First-principles data

Ga1 In1 O4 Zn1 (R3m, #160)
functional: PET-OMAD-S (machine-learned potential)
volume: 11.7 Å³ per atom

BeSrF4 (Pmmn)
functional: rev-vdW-DF2
volume: 13.9 Å³ per atom